## zincblende boron nitride, Cl interstitial migration, q = +1
HSE06 hybrid DFT results
remark: this method missed its lab check
migration barrier in all three dimensions: 2.86 eV

## bixbyite yttrium oxide (Ia-3), Y-vacancy-assisted migration of Y-site Fe, q = -3, unpaired electrons: 5
r2SCAN meta-GGA results
energy barrier for three-dimensional migration: 2.26 eV
energy of the highest saddle point for an impurity jump: 2.05 eV

## Si3N4, P migration by the vacancy mechanism, β-phase, on N's site, paired with a vacancy of N, charge +1
RPA+ on HSE06's orbitals results
remark: At the highest saddle the closed shell isn't the lowest electronic state; this method missed its lab check
activation energy for migration along [0 0 1]: 4.93 eV

## zircon-type ZrSiO$_{4}$ (I4$_{1}$/amd), As interstitial migration, q = +3
r2SCAN meta-GGA results
migration barrier E$_{m}$ in the [0 0 1] direction: 1.34 eV
upper limit of the migration energy for three-dimensional diffusion: 1.44 eV

## zincblende cadmium telluride (F-43m), Cd-vacancy-assisted migration of Cd-site Ti, q = 0
HSE06 hybrid DFT results
energy barrier for three-dimensional migration: 1.36 eV
energy of the highest saddle point for an impurity jump: 1.36 eV

## InGaAs2 (P-4m2), Ru migration by the interstitial mechanism, ordered zinc-blende, charge +1, unpaired electrons: 1
HSE06 hybrid DFT results
remark: The search reached its limit of time before it had tried every likely hop, so a lower path is likelier than usual
2D migration barrier in the (0 0 1) plane: 0.57 eV

## AlAs, Ge migration by the interstitial mechanism, zinc-blende, charge +2
RPA+ on HSE06's orbitals results
migration barrier in all three dimensions: 1.58 eV

## monoclinic hafnium oxide (P2$_{1}$/c), Zr interstitial migration, q = +2
r2SCAN meta-GGA results
migration barrier E$_{m}$ in the [1 0 1] direction: 2.36 eV
upper limit of the migration energy within the (0 1 0) plane: 2.53 eV
upper limit of the migration energy for three-dimensional diffusion: 2.63 eV

## zincblende zinc sulfide, Hf interstitial migration, q = +2
HSE06 hybrid DFT results
remark: this method missed its lab check
migration barrier in all three dimensions: 0.72 eV

## C$_{5}$La$_{4}$ (Pbam), La interstitial migration, path: the easiest
r²SCAN on a learned potential's paths results
migration energy barrier: 1.06 eV

## wurtzite zinc oxide, Zn-vacancy-assisted migration of Zn-site Mg, q = -2
HSE06 hybrid DFT results
remark: this method missed its lab check
migration energy barrier E$_{m}$ within the (0 0 1) plane: 1.06 eV

## diamond-cubic silicon, As interstitial migration, q = -1
RPA+ on r²SCAN's orbitals results
remark: r2SCAN's gap at that k-point is only 0.25 eV in one structure, and the RPA is unsure at small gaps
migration barrier in all three dimensions: 0.57 eV

## zincblende gallium arsenide (F-43m), Ga-vacancy-assisted migration of Ga-site Ca, q = -4
r2SCAN meta-GGA results
remark: The guest and the vacancy have formal charges of one sign, so they may repel, and be kept together only by the definition; The r2SCAN search in 216 sites also met a path whose top is at only about 1.9 eV; The lowest form's or the saddle's largest moves, in the smaller cell and then in HSE06, add up to over 0.8 Å, so HSE06's value is less sure
energy barrier for three-dimensional migration: 2.14 eV

## zincblende zinc selenide, Zr interstitial migration, q = +1, unpaired electrons: 3
r2SCAN meta-GGA results
remark: The search reached its limit of time before it had tried every likely hop, so a lower path is likelier than usual; If the spin changes on the way, to 1 unpaired electrons, the barrier in r2SCAN could be as low as 0.78 eV; this method missed its lab check
migration barrier in all three dimensions: 1.61 eV

## clinopyroxene ZnSiO3 (C2/c), Zn migration by the vacancy mechanism, charge: 2, path: the easiest
r²SCAN on a learned potential's paths results
migration energy barrier: 0.74 eV

## MoS2, He migration by the interstitial mechanism, bulk 2H, charge 0
RPA+ on HSE06's orbitals results
remark: The program warned of gap_may_close; this method missed its lab check
migration energy barrier E$_{m}$ within the (0 0 1) plane: 0.90 eV

## C54 titanium disilicide (Fddd), Ti-vacancy-assisted migration of Ti-site Mn
r2SCAN meta-GGA results
migration barrier E$_{m}$ in the [0 1 1] direction: 4.08 eV
energy of the highest saddle point for an impurity jump: 2.69 eV
upper limit of the migration energy for three-dimensional diffusion: 4.20 eV

## bixbyite indium oxide (Ia-3), Ge interstitial migration, q = +2
r2SCAN meta-GGA results
energy barrier for three-dimensional migration: 0.93 eV

## C (Fd-3m), H migration by the interstitial mechanism, diamond-cubic, charge -1
HSE06 hybrid DFT results
energy barrier for three-dimensional migration: 2.48 eV

## β-gallium oxide, Si interstitial migration, q = +4
RPA+ on r²SCAN's orbitals results
remark: In r2SCAN a form with the displaced host atom further from the guest, or the host further rearranged, lies up to 0.2 eV below the lowest compact form; this method missed its lab check
activation energy for migration along [0 0 1]: 1.28 eV

## bulk 2H-tungsten disulfide (P6$_{3}$/mmc), S-vacancy-assisted migration of S-site N, q = +1
HSE06 hybrid DFT results
2D migration barrier in the (0 0 1) plane: 3.68 eV
energy of the highest saddle point for an impurity jump: 3.68 eV

## LaAlO3, Cu migration by the interstitial mechanism, rhombohedral, charge +1
r2SCAN meta-GGA results
remark: this method missed its lab check
migration barrier in all three dimensions: 1.08 eV

## SrTiO3, H migration by the interstitial mechanism, tetragonal, charge +1
HSE06 hybrid DFT results
remark: this method missed its lab check
migration barrier in all three dimensions: 0.35 eV

## α-quartz germanium dioxide (P3$_{1}$21), W interstitial migration, q = +2
HSE06 hybrid DFT results
remark: r2SCAN's barrier changed by +0.51 eV from the smaller supercell to the larger, so it may not be converged in the cell's size; In r2SCAN a form with the displaced host atom further from the guest, or the host further rearranged, lies up to 0.1 eV below the lowest compact form
migration barrier E$_{m}$ in the [0 0 1] direction: 1.61 eV